Calculated properties

When Gd2SiO4(CO3) (P-1) is calculated with DFT (r2SCAN), the Pugh's ductility index (B/G) is 2.14, the P-wave velocity VP is 5.77 km s⁻¹, the transverse speed of sound is 3.10 km s⁻¹, the average acoustic velocity is 3.46 km s⁻¹, the θD is 452 K and the κph,min is 1.3 W/mK. We ran DFT (r2SCAN) on V3W3Al2 (Pmm2) (remark: metallic, and in good metals electrons carry most of the heat) and found that its Pugh's ductility index (B/G) is 2.25, its P-wave velocity VP is 5.67 km s⁻¹, its transverse speed of sound is 3.00 km s⁻¹, its average acoustic velocity is 3.35 km s⁻¹, its θD is 409 K and its κph,min is 1.1 W/mK.